Simulation summary

Crystal & System & Theory & Remark & IIR per cell (in-plane, x + y) [km/mol] \\
\hline
Q³ α-cristobalite SiO2(101) surface (4.9 SiOH nm⁻²) & band of the Hf-Cl stretch of Cl bonded to Hf (mixed with the Hf-O stretch of OH bonded to Hf and Sn; one mode per cell) at the reacting site after the step Sn-O-H* + HfCl4 → Sn-O-HfCl3* + HCl (earlier: SnCl4 binds at O-H and loses Cl as HCl, then H2O replaces the grafted group's Cl with OH, releasing HCl (three times)), in-plane cell area of 1.6 nm² & DFT-PBEsol & not checked against measurements; the product may have lower forms; less sure, as it couples to atoms that were held; rough, from few k-points & 0.4 \\